DFT results

formula & symmetry & system & method & result \\
\hline
LiTa3Os4 & I41/amd & (212) surface & DFT (r2SCAN) & WF 4.1 eV \\
WRe₂N₃ & P4/mmm & - & DFT (r2SCAN) & shear elastic modulus 221 GPa; Young's modulus E 558 GPa \\